Calculated properties

compound  symmetry  case  functional  D_calc [g/cm³]  average nearest-neighbor distance [Å]  lattice parameter along the a axis [Å]  lattice parameter b [Å]  unit-cell edge length c [Å]  β angle of the conventional unit cell [degrees]
monoclinic Cs3RbSn4Bi2Sb2  Pm  SL with (m, n) = (2, 2)  r2SCAN  5.293  3.252  7.871  4.576  28.23  90.03